LDA run on Gd3Rh2B2N3 (I4/mmm) finished: absorption length at 30.4 nm (TDDFT) = 14.0 nm, absorption length at 58.4 nm (TDDFT) = 9.3 nm, reflectance at a wavelength of 30.4 nm from time-dependent density functional theory = 2.23 %, reflectance at a wavelength of 58.4 nm from time-dependent density functional theory = 6.5 %
LDA run on lithium borocarbide (LiBC) (P6_3/mmc) finished: absorption length at 30.4 nm (TDDFT) = 41.9 nm, absorption length at 58.4 nm (TDDFT) = 9.5 nm, reflectance at a wavelength of 30.4 nm from time-dependent density functional theory = 0.63 %, reflectance at a wavelength of 58.4 nm from time-dependent density functional theory = 18.2 %
LDA run on IrPt3B2 (Pm) finished: absorption length at 30.4 nm (TDDFT) = 10.7 nm, absorption length at 58.4 nm (TDDFT) = 5.2 nm, reflectance at a wavelength of 30.4 nm from time-dependent density functional theory = 2.95 %, reflectance at a wavelength of 58.4 nm from time-dependent density functional theory = 22.0 %
r2SCAN run on MgAl2S4 (R-3m) finished: absorption length at 30.4 nm (TDDFT) = 417.7 nm, absorption length at 58.4 nm (TDDFT) = 25.9 nm, reflectance at a wavelength of 30.4 nm from time-dependent density functional theory = 0.18 %, reflectance at a wavelength of 58.4 nm from time-dependent density functional theory = 8.2 %, optical penetration depth at 30.4 nm divided by that at 58.4 nm = 16.2
LDA run on EuTh2B6C3 (R-3m) finished: absorption length at 30.4 nm (TDDFT) = 25.2 nm, absorption length at 58.4 nm (TDDFT) = 9.9 nm, reflectance at a wavelength of 30.4 nm from time-dependent density functional theory = 1.7 %, reflectance at a wavelength of 58.4 nm from time-dependent density functional theory = 8.2 %
LDA run on VRh3 (Pm-3m) finished: absorption length at 30.4 nm (TDDFT) = 12.4 nm, absorption length at 58.4 nm (TDDFT) = 4.3 nm, reflectance at a wavelength of 30.4 nm from time-dependent density functional theory = 1.21 %, reflectance at a wavelength of 58.4 nm from time-dependent density functional theory = 27.9 %
LDA run on barium hydride chloride (BaHCl) (P4/nmm) finished: absorption length at 30.4 nm (TDDFT) = 88.1 nm, absorption length at 58.4 nm (TDDFT) = 6.7 nm, reflectance at a wavelength of 30.4 nm from time-dependent density functional theory = 0.56 %, reflectance at a wavelength of 58.4 nm from time-dependent density functional theory = 15.2 %, optical penetration depth at 30.4 nm divided by that at 58.4 nm = 13.1
LDA run on Rb2NaAlCl6 (Fm-3m) finished: absorption length at 30.4 nm (TDDFT) = 83.9 nm, absorption length at 58.4 nm (TDDFT) = 9.6 nm, reflectance at a wavelength of 30.4 nm from time-dependent density functional theory = 0.44 %, reflectance at a wavelength of 58.4 nm from time-dependent density functional theory = 10.6 %, optical penetration depth at 30.4 nm divided by that at 58.4 nm = 8.7